Calculated properties

Calculations on spinel ZnIn2O4 with QSGW with the vertex yield a bandgap E_g (QSGW + vertex) of 4.17 eV and an E_g^dir (QSGW + vertex) of 4.20 eV.